Crystal  Space group  Functional  Calculated largest gap near EF [eV]  Calculated E_gap (HOMO-LUMO) [eV]
Al₃In₂PSb₄  Imm2, No. 44  r²SCAN  0.692  0.692